When γ-TeO2 (P212121) (-3.6% uniaxial strain along [100], other dimensions held) is calculated with r2SCAN meta-GGA, the energy relative to the unstrained structure is 4.111 meV per atom and the stress along the uniaxial loading direction (positive for tension) is -2.374 GPa. We ran rVV10 on ZrSSe (P2_1/m, monoclinic) (-0.75% (100) biaxial strain) and found that its energy relative to the unstrained structure is 1.199 meV per atom and its mean in-plane normal stress in the tension-positive convention is -1.047 GPa. We ran vdW-DF3-opt2 on PtSnHfSe6 (R3, rhombohedral) (+2.4% biaxial strain parallel to (0001), zero out-of-plane strain) and found that its energy relative to the unstrained structure is 9.016 meV per atom and its mean in-plane normal stress in the tension-positive convention is 2.715 GPa. When SnScSbTe4 (R3m, rhombohedral) (uniaxial [0001] strain of +1%) is calculated with SCAN+rVV10, the energy relative to the unstrained structure is 0.406 meV per atom and the stress along the uniaxial loading direction (positive for tension) is 0.418 GPa. We ran r2SCAN meta-GGA on CdPb4STe4 (R-3m, rhombohedral) (uniaxial [1-100] strain of +1%) and found that its energy relative to the unstrained structure is 0.441 meV per atom and its stress along the uniaxial loading direction (positive for tension) is 0.438 GPa. We ran DFT (PBEsol) on tellurium trioxide (R-3c, rhombohedral) (uniaxial [0001] strain of -0.8%) and found that its energy relative to the unstrained structure is 0.424 meV per atom and its stress along the uniaxial loading direction (positive for tension) is -1.388 GPa. We ran MEAM (force field) on Si7C (Pmm2) (-2.4% uniaxial strain along [100]) and found that its energy relative to the unstrained structure is 5.184 meV per atom and its stress along the uniaxial loading direction (positive for tension) is -3.889 GPa. We ran GFN1-xTB (tight binding) on SiGe (Amm2) (+1.5% shear strain between [100] and [001]) and found that its energy relative to the unstrained structure is 0.784 meV per atom and its τ_shear is 0.722 GPa. When Hg2Cd3S5 (R3m, rhombohedral) ([0001] axis strained by -3%, remaining dimensions unchanged) is calculated with r2SCAN+D3(BJ), the energy relative to the unstrained structure is 6.632 meV per atom and the stress along the uniaxial loading direction (positive for tension) is -2.804 GPa. When zinc-blende ZnS (uniaxial [110] strain of +1%) is calculated with r2SCAN meta-GGA, the energy relative to the unstrained structure is 0.542 meV per atom and the stress along the uniaxial loading direction (positive for tension) is 0.961 GPa. We ran PET-OMat-S (machine-learned potential) on SrRu2GeAs (I4mm) (+3% biaxial strain in the (001) plane) and found that its energy relative to the unstrained structure is 24.48 meV per atom and its mean in-plane normal stress in the tension-positive convention is 6.470 GPa. We ran r2SCAN meta-GGA on Al2In2P3As (P-4m2, tetragonal) (uniaxial [110] strain of +3%) and found that its energy relative to the unstrained structure is 5.030 meV per atom and its stress along the uniaxial loading direction (positive for tension) is 2.355 GPa. When Al3CuNiCo (P3m1, trigonal) (+0.8% (11-20) biaxial strain) is calculated with EAM (force field), the energy relative to the unstrained structure is 0.742 meV per atom and the mean in-plane normal stress in the tension-positive convention is 1.081 GPa. When Al2AuNb (P4/mmm, tetragonal) (-2% (100) biaxial strain) is calculated with PET-OMat-S (machine-learned potential), the energy relative to the unstrained structure is 8.704 meV per atom and the mean in-plane normal stress in the tension-positive convention is -4.328 GPa. When PbSn3Cs4Sb4 (P3m1, trigonal) (-2.4% biaxial strain parallel to (10-10), zero out-of-plane strain) is calculated with DFT (PBEsol), the energy relative to the unstrained structure is 8.002 meV per atom and the mean in-plane normal stress in the tension-positive convention is -1.412 GPa. When Mo9W2Nb (Immm, orthorhombic) (+1.5% biaxial strain parallel to (010), zero out-of-plane strain) is calculated with PET-OMat-S (machine-learned potential), the energy relative to the unstrained structure is 12.27 meV per atom and the mean in-plane normal stress in the tension-positive convention is 7.874 GPa. We ran r2SCAN meta-GGA on Al2AgNaS4 (I-4, tetragonal) (-1% (001) biaxial strain) and found that its energy relative to the unstrained structure is 0.614 meV per atom and its mean in-plane normal stress in the tension-positive convention is -0.452 GPa. When Nb2SrBa3O9 (P-3m1, trigonal) (+2.4% (0001) biaxial strain) is calculated with DFT (PBEsol), the energy relative to the unstrained structure is 9.784 meV per atom and the mean in-plane normal stress in the tension-positive convention is 4.106 GPa. We ran DFT-LDA on wurtzite zinc telluride (+2.4% (0001) biaxial strain) and found that its energy relative to the unstrained structure is 10.77 meV per atom and its mean in-plane normal stress in the tension-positive convention is 2.616 GPa. When ZnMg4O5 (Immm, orthorhombic) (-3% (010) biaxial strain) is calculated with DFT (PBEsol), the energy relative to the unstrained structure is 19.54 meV per atom and the mean in-plane normal stress in the tension-positive convention is -11.65 GPa. We ran rVV10 on AgNCO (Cmcm, orthorhombic) (+2% (100) biaxial strain) and found that its energy relative to the unstrained structure is 0.862 meV per atom and its mean in-plane normal stress in the tension-positive convention is 0.486 GPa. We ran r2SCAN+D3(BJ) on In3Ga3SSe5 (Cm) (+1% biaxial strain in the (001) plane) and found that its energy relative to the unstrained structure is 0.939 meV per atom and its mean in-plane normal stress in the tension-positive convention is 0.553 GPa. When tantalum(V) oxide (Pmmn, orthorhombic) (+4.5% biaxial strain parallel to (001), zero out-of-plane strain) is calculated with SevenNet-l3i5+D3(BJ) (machine-learned potential), the energy relative to the unstrained structure is 87.14 meV per atom and the mean in-plane normal stress in the tension-positive convention is 19.80 GPa. We ran PET-MAD-S 1.6 (machine-learned potential) on SnZnCu2Se3Te (Cm, monoclinic) (+2.4% biaxial strain parallel to (001), zero out-of-plane strain) and found that its energy relative to the unstrained structure is 10.25 meV per atom and its mean in-plane normal stress in the tension-positive convention is 2.665 GPa.